Computed values

formula & space group & case & functional & formation energy (charge +1, Fermi level at VBM) [eV] & formation energy (charge 0, Fermi level at VBM) [eV] & formation energy (charge -1, Fermi level at VBM) [eV] \\
\hline
Ba4SeS3 & Cmmm & N on Se's site, in the growth that favours it most & r2SCAN+rVV10 with HSE06 band edges & 0.52 & 1.42 & 3.31 \\